HSE06 on r²SCAN+rVV10 geometries predicts that the (010) 180° domain wall in orthorhombic Pca21 HfO2 (with the tetragonal pattern reversed and the polar layers shifted by half a cell, at -2% biaxial strain across the polar axis) (remark: not checked against measurements) has a γDW of 370 mJ/m² and an energy barrier for collective wall migration by one step (O remains in its cation tetrahedron) of 258.0 mJ/m².
HSE06 on r²SCAN+rVV10 geometries gives the (010) 180° domain wall in orthorhombic Pca21 ZrO2 (Pbca-type wall configuration (polar layers in register, tetragonal pattern reversed) at a biaxial strain of -2% across the polar axis) (remark: not checked against measurements) a γDW of -42.4 mJ/m² and an energy barrier for collective wall migration by one step (O remains in its cation tetrahedron) of 360.8 mJ/m².